Calculated properties

Task: estimate the PET-OMat-S (machine-learned potential) result for In3AlP3As in Amm2.
Answer: formation enthalpy -0.29 eV per atom

Q: What does HSE06 give for Cu1 In1 Pd2 in Fm$\bar{3}$m (remark: doubtful: it includes the strain energy of another functional's geometry)?
A: The formation enthalpy is -0.57 eV per atom.

Q: What does PBEsol give for Co4Pd in R-3m?
A: The formation enthalpy is 0.09 eV per atom.

In the lab, O8 U3 (Amm2) shows a formation enthalpy of -854.4 kcal/mol (298 K, combustion calorimetry).
Q: What does OFR2 give for O8 U3 in Cmmm (Cmmm symmetry prior to relaxation) (remark: doubtful: it includes the strain energy of another functional's geometry)?
A: The formation enthalpy is -3.27 eV per atom.

Task: estimate the PBEsol result for Cu1 Ga2 Na1 Te4 in I$\bar{4}$2m.
Answer: formation enthalpy -0.30 eV per atom

Task: estimate the TM result for chalcopyrite LiInSe2 in I-42d (remark: doubtful: it includes the strain energy of another functional's geometry).
Answer: formation enthalpy -0.87 eV per atom

Task: estimate the MS-PBEl result for Ti8Fe3Ag in P4/mmm (remark: doubtful: it includes the strain energy of another functional's geometry).
Answer: formation enthalpy -0.21 eV per atom

Q: What does rev-vdW-DF2 give for Ta2WVSe8 in P3m1?
A: The formation enthalpy is -0.71 eV per atom.